O at interstitial positions of the Σ5 (210)[001] symmetric tilt grain boundary in fcc Cu, 1 O/(0.14 nm² GB), tension ⊥ GB, T = 0 K, fixed lateral cell, 30-site bicrystal, min. width 3.6 Å, GB–GB distance 12 Å, ε vs. clean bicrystal length, tension > 0 / GGA-PBEsol (remark: a rearranged structure's, as it has already given way in part) / normal stress (at 18% strain) 10.3 GPa / normal stress (at 21% strain) 13.2 GPa